First-principles data

MgIr2Sn2 intermetallic in P-3m1; r2SCAN+SOC; formation enthalpy -0.32 eV per atom
CoNi3 intermetallic in I4/mmm; HSE (remark: doubtful: it relaxed to a cell whose proportions differ from the given one's by over 8%); formation enthalpy -0.11 eV per atom
manganese iron silicide Mn2FeSi in F-43m; RPA@PBEsol (remark: not the ground state; doubtful: it includes the strain energy of another functional's geometry); formation enthalpy -0.29 eV per atom
MoSi2C3 in I-4m2; HSE (remark: doubtful: it includes the strain energy of another functional's geometry); formation enthalpy 0.27 eV per atom
In2STe2 in Cc; r2SCAN+D4 (remark: doubtful: it includes the strain energy of another functional's geometry); formation enthalpy -0.53 eV per atom
zinc hafnium oxide ZnHfO3 in Pnma; LDA (remark: doubtful: it includes the strain energy of another functional's geometry); formation enthalpy -2.96 eV per atom
Li2B2STe2Se in C2; r²SCAN; formation enthalpy -0.51 eV per atom
magnesium beryllium zinc selenide MgBe2ZnSe4 in P-42m; LDA (remark: doubtful: it includes the strain energy of another functional's geometry); formation enthalpy -0.83 eV per atom
molybdenum titanium silicide MoTi3Si4 in Pmm2; GGA-PBEsol; formation enthalpy -0.51 eV per atom
Pt2SSe3 in P-3m1; PET-MAD-S 1.6 (machine-learned potential) (remark: doubtful: it includes the strain energy of another functional's geometry); formation enthalpy -0.46 eV per atom
Ti6Nb3NiPd2 intermetallic in Cmmm; optB88-vdW (remark: doubtful: it includes the strain energy of another functional's geometry); formation enthalpy -0.29 eV per atom
In4AlPBi4 in I-4m2; HSE (remark: doubtful: it includes the strain energy of another functional's geometry); formation enthalpy -0.07 eV per atom